Calculated properties

PET-MAD-S 1.6 (machine-learned potential) predicts that Al4NP2Sb (Pm, No. 6) has a K0 of 81 GPa. PET-OMAD-S (machine-learned potential) predicts that CdZn2SeTe2 (P3m1, No. 156) has a K0 of 48 GPa. PET-OMat-S (machine-learned potential) gives ReFe2Si3 (Cmmm, No. 65) a K0 of 169 GPa. r²SCAN gives Nb5Pd2 (I4/mmm, No. 139) a K0 of 186 GPa. PET-OMat-S (machine-learned potential) predicts that CaRuFeP2 (I-4m2) has a K0 of 87 GPa. r²SCAN gives AgReO4 (I41cd, No. 110) a K0 of 30 GPa. Experiment gives AgReO4 (I41/a) a bulk modulus of 31 GPa. MACE-MPA-0 (machine-learned potential) predicts that Mg3ZnSe3Te (Pmm2) has a K0 of 47 GPa. vdW-DF3-opt1 predicts that Cs2RbAsF6 (Fm-3m, No. 225) has a K0 of 37 GPa.